SrAgI2Br (C2) | PBEsol | hole effective mass m$_h$* harmonically averaged over directions: 2.239 m_0 | G$_{VRH}$: 7.95 GPa | polycrystalline Young's modulus (Hill): 21.38 GPa | polycrystalline Poisson's ratio ν (Hill average): 0.346 | polycrystalline P-wave velocity: 2.574 km s⁻¹